We ran LAK ΔSCF on r²SCAN geometries on a Ga atom (with a share of the trapped electrons; neighbours O at 1.87, 1.87 and 1.93 Å; nearest metal In at 2.59 Å; 1.82 Å from the defect) at an O vacancy (charge 0; the missing O was bonded to 3 In and 1 Ga; nearest metals In at 1.5 Å, Ga at 1.8 Å, In at 2.6 Å, In at 2.7 Å and Ga at 3.2 Å) in low-density a-InGaZnO₄ (ρ = 5.53 g/cm³) (remark: not checked against measurements; a learned potential made the glass; includes a lasting rearrangement of the glass) and found that its Ga 2p XPS binding energy shift vs. the mean over Ga atoms in the defect-free film is -0.33 eV.